Simulation summary

With ωB97X-D3(BJ), we obtain for gaseous SiH2(OH)⁻ (singlet, anion of: dihydrido(hydroxo)silicon) a Si-H distance (center to ligand) of 1.559 Å, a Si-O distance of 1.758 Å, a H-Si-H angle of 92 degrees and a H-Si-O angle of 99 degrees.